## PrCd2, (10-10) film, about 9 Å thick
LDA results
net magnetic moment μ: 0.94 μB/atom

## CuNiCoAl (space group Pmmm)
PBEsol results
net magnetic moment μ: 0.19 μB/atom

## In₂AlCo₃Ir₃Hf₃ (space group Imm2)
r²SCAN+rVV10 results
net magnetic moment μ: 0.25 μB/atom

## CoGeO₃ (space group C2/c), (001) surface plane, 7.4 Å film
r2SCAN results
net magnetic moment μ: 0.60 μB/atom